{"formula": "(0001) surface of β-Si3N4 bearing 6.0 NH2 and 6.0 NH per square nanometer", "case": "band of the rock of NH2 bonded to Si (the lower in wavenumber of 2 such; 2 modes per cell) at the reacting site after the step N-H* + MoCl5 → N-MoCl4* + HCl, lateral cell size 1.5 nm²", "xc": "PBEsol", "remark": "such values missed their lab check in r2SCAN+rVV10; the product may have lower forms; less sure, as it couples to atoms that were held", "harmonic wavenumber (intensity-weighted mean) [cm-1]": 773}
{"formula": "alpha-Al2O3", "case": "C_Al-Mg_Al, charge 0, C1 symmetry, local vibrational mode: the 3rd highest of 3, mostly of atoms other than the defect's C", "xc": "r2SCAN", "remark": "its lab check passed, but had no case like this", "harmonic wavenumber [cm-1]": 1051}
{"formula": "(2×1) reconstruction of clean Si(001)", "case": "band of the scissor of SiH2 bonded to Ge and Si (mixed with the scissor of SiH2 bonded to Si; one mode per cell) at the reacting site after the step Si2H6(g) → Si2H5* + H* (at the two atoms of one dimer (bare Si and bare Ge)), lateral cell size 2.4 nm²", "xc": "PBEsol", "remark": "the product may have lower forms", "harmonic wavenumber [cm-1]": 862}
{"formula": "amorphous SiO2 with 4.1 OH/nm²", "case": "band of the Si-O stretch of OH bonded to Si (mixed with the motion of the slab's own bonds; Si-O stretch of O bonded to Hf and Si; one mode per cell) at the reacting site before the step O-H* + (O)2HfCl2* → (O)3HfCl* + HCl (earlier: HfCl4 binds at O-H and loses Cl as HCl, then the grafted group loses Cl as HCl to another O-H), lateral cell size 1.5 nm²", "xc": "r2SCAN+rVV10", "remark": "such values missed their lab check in r2SCAN+rVV10; one small patch, and a learned potential made the glass", "harmonic wavenumber [cm-1]": 1004, "harmonic wavenumber with D in place of H [cm-1]": 985}